α-cristobalite SiO₂(101) surface with 4.9 single silanol groups/nm², reaction Mg-O-H* + AlMe3 → Mg-O-AlMe2* + CH4 (next cycle's ligand exchange; following O-H* + MgCp2 → O-Mg(C5H5)* + CpH and then O-Mg(C5H5)* + H2O → O-Mg(OH)* + CpH; the grafted Mg is bonded to two O and one OH of the surface), simulation cell of area 1.63 nm² / HSE06-D3(BJ)//r2SCAN+rVV10 (remark: the reference surface relaxed to a lower form; the starting fragment isn't quite the equation's; the surface rearranged as it relaxed) / post-reaction slab LUMO (vs. vacuum, any volatile product removed) -1.38 eV
Ge(100)-(2×1), with one OH and one H on each dimer, and every OH on the same side of the row, etch step (*Ge)2(*GeH)Ge(OH) + HF(g) + H2O(g) → (*Ge)2GeF(OH) + *GeH2 + H2O(g) (HF breaking the Ge-Ge dimer bond, with H2O as the proton's relay), at the Ge that starts bonded to O at 1.80, Ge at 2.44, Ge at 2.45 and Ge at 2.51 Å, whose 2.51 Å bond breaks, 1.28 nm² cell / HSE06-D3(BJ)//r2SCAN+rVV10 (remark: its k-points omit Γ, so the gap may be too wide) / E_LUMO of the reacted slab (E_vac = 0, any gas product removed) -3.50 eV